Simulation summary

ordered Cs0.5K0.5NaSe (P4mm, tetragonal) | LDA (remark: doubtful: it includes the strain energy of another functional's geometry) | energy of formation -1.12 eV/atom
2H-silicon carbide (P63mc, hexagonal), +1.6% uniaxial strain along [1-100] | B1WC | calculated band gap 3.17 eV; vs experimental value: unstrained SiC (2H, P63mc): band gap = 3.3 eV
In3Ga2As2Bi3 (R3m, rhombohedral) | PBEsol (remark: without LO-TO splitting) | top optical phonon 228 cm-1
ordered CuScS0.5Te1.5 (C2, monoclinic) | r²SCANh+SOC | volume 23.4 Å³/atom